First-principles data

## TlK3F4 in Amm2, no. 38
DFT-r2SCAN results
nearest neighbours (Tl–F): 2.55 Å
nearest neighbours (K–F): 2.67 Å

## Sr2Pd4In3Bi in P-4m2
DFT-r2SCAN results
nearest neighbours (Pd–In): 2.65 Å
nearest neighbours (Pd–Bi): 2.77 Å
nearest neighbours (Sr–Pd): 3.46 Å

## VTl3Cl6 in P2_1/c, no. 14
r2SCAN+U+rVV10 results
nearest neighbours (V–Cl): 2.40 Å
nearest neighbours (Tl–Cl): 3.07 Å

## Ag2RhSr8 in C2/m, no. 12
r2SCAN+rVV10 results
nearest neighbours (Ag–Ag): 2.86 Å
nearest neighbours (Sr–Rh): 2.87 Å
nearest neighbours (Sr–Ag): 3.19 Å

## PmPrTl2S4 in P2/m, no. 10
r2SCAN+rVV10 results
nearest neighbours (Pm–S): 2.83 Å
nearest neighbours (Pr–S): 2.86 Å
nearest neighbours (Tl–S): 3.22 Å

## InNi4Ca2As3 in P-4m2, no. 115
DFT-r2SCAN results
nearest neighbours (Ni–As): 2.31 Å
nearest neighbours (Ni–In): 2.50 Å
nearest neighbours (Ca–As): 3.10 Å

## InPd5Sb in P4/mmm, no. 123
DFT-r2SCAN results
nearest neighbours (Pd–Sb): 2.64 Å
nearest neighbours (Pd–In): 2.83 Å
nearest neighbours (Pd–Pd): 2.83 Å

## Al3CuHf3Ge2 in P-62m, no. 189
DFT-r2SCAN results
nearest neighbours (Cu–Al): 2.50 Å
nearest neighbours (Al–Ge): 2.62 Å
nearest neighbours (Hf–Cu): 2.64 Å

## Al2Y5Te in I4/mcm, no. 140
DFT-r2SCAN results
nearest neighbours (Al–Al): 2.84 Å
nearest neighbours (Y–Al): 3.07 Å
nearest neighbours (Y–Te): 3.30 Å

## Ir4PdAl5 in P4/mmm
DFT-r2SCAN results
nearest neighbours (Ir–Al): 2.58 Å
nearest neighbours (Pd–Al): 2.66 Å

## K2H2S in I4/mmm, no. 139
DFT-r2SCAN results
nearest neighbours (H–H): 0.75 Å
nearest neighbours (K–H): 3.03 Å
nearest neighbours (H–S): 3.19 Å

## ZrMnNi6 in P4/mmm
DFT-r2SCAN results
nearest neighbours (Mn–Ni): 2.51 Å
nearest neighbours (Ni–Ni): 2.51 Å
nearest neighbours (Zr–Ni): 2.58 Å

## Sn8MgSr2 in P4/mmm, no. 123
DFT-r2SCAN results
nearest neighbours (Mg–Sn): 2.95 Å
nearest neighbours (Sn–Sn): 3.27 Å
nearest neighbours (Sr–Sn): 3.41 Å

## Zr2HfScAs4 in P2/m, no. 10
DFT-r2SCAN results
nearest neighbours (Hf–As): 2.70 Å
nearest neighbours (Sc–As): 2.71 Å
nearest neighbours (Zr–As): 2.73 Å

## Zn3NiSc in Pm-3m, no. 221
DFT-r2SCAN results
nearest neighbours (Ni–Zn): 2.52 Å
nearest neighbours (Zn–Zn): 2.59 Å
nearest neighbours (Sc–Zn): 2.78 Å

## BeAgKF5 in C2/c, no. 15
DFT-r2SCAN results
nearest neighbours (Be–F): 1.53 Å
nearest neighbours (Ag–F): 2.03 Å
nearest neighbours (K–F): 2.56 Å

## PdFe2Zr6 in Immm, no. 71
DFT-r2SCAN results
nearest neighbours (Fe–Fe): 2.18 Å
nearest neighbours (Zr–Fe): 2.55 Å
nearest neighbours (Zr–Pd): 2.80 Å

## Mn2TlBr6 in P-31m, no. 162
r2SCAN+U+rVV10 results
nearest neighbours (Mn–Br): 2.60 Å
nearest neighbours (Tl–Br): 2.84 Å

## SnAgP14 in Pnma, no. 62
DFT-r2SCAN results
nearest neighbours (P–P): 2.19 Å
nearest neighbours (Ag–P): 2.51 Å
nearest neighbours (Sn–P): 2.62 Å

## CsCeAuS3 in P21/m
r2SCAN+rVV10 results
nearest neighbours (Au–S): 2.39 Å
nearest neighbours (Ce–S): 2.62 Å
nearest neighbours (Cs–S): 3.52 Å

## BaCeTcN4 in P21/m
DFT-r2SCAN results
nearest neighbours (Tc–N): 1.77 Å
nearest neighbours (Ce–N): 2.43 Å
nearest neighbours (Ba–N): 2.78 Å

## InNbRu2 in Fm-3m, no. 225
DFT-r2SCAN results
nearest neighbours (Ru–In): 2.75 Å
nearest neighbours (Ru–Nb): 2.75 Å

## Ti2VNi2Al5 in P4/mbm
DFT-r2SCAN results
nearest neighbours (Ni–Al): 2.41 Å
nearest neighbours (Ti–Ni): 2.50 Å
nearest neighbours (V–Al): 2.70 Å

## FeV3Ti2 in R-3m, no. 166
DFT-r2SCAN results
nearest neighbours (V–Fe): 2.41 Å
nearest neighbours (Ti–V): 2.81 Å